GGA-PBE gives AsGa4AlN6 in P3m1, #156 (remark: doubtful: the gap is so narrow that the bands may be inverted) an orientationally averaged effective hole mass (harmonic average) of 2.739 mₑ.

GGA-PBE predicts that cesium lithium tantalum oxide (CsLiTa2O6) in Pmm2, #25 (remark: doubtful) has an orientationally averaged effective hole mass (harmonic average) of 1.481 mₑ.

GGA-PBE predicts that PbZnSSe in Pmm2, #25 has an orientationally averaged effective hole mass (harmonic average) of 0.595 mₑ.

r²SCAN predicts that cesium magnesium iodide (CsMgI3) in P63/mmc, #194 has an orientationally averaged effective hole mass (harmonic average) of 0.996 mₑ.

vdW-DF gives indium gallium phosphide (InGaP2) in P3m1, #156 (under biaxial strain of +1.5% in the (0001) plane) (remark: doubtful: the gap is so narrow that the bands may be inverted) an orientationally averaged effective hole mass (harmonic average) of 0.071 mₑ.

GLLB-SC gives palladium bromide (PdBr2) in C2/c, #15 (under +1.2% shear between [001] and [010]) an orientationally averaged effective hole mass (harmonic average) of 1.691 mₑ.

GGA-PBE gives ZrSnHf2Si4O16 in Immm (-3.6% biaxial strain in the (001) plane, other dimensions held) an orientationally averaged effective hole mass (harmonic average) of 1.543 mₑ, an E_strain of 48.66 meV/atom and a ⟨σ∥⟩ (tension positive) of -22.82 GPa.

GFN1-xTB (tight binding) predicts that GeSi7C8 in Pm, #6 has an orientationally averaged effective hole mass (harmonic average) of 1.004 mₑ.